First-principles data

When the hcp Os(0001)/fcc Rh(111) interface (stacking listed from the bottom, up to 0.9% strain, close-packed rows aligned) is calculated with r2SCAN (remark: an idealized interface), the σ_Bader(Os, bottom) is 1.0 e/nm² and the areal Bader charge density of the top Rh is -1.0 e/nm².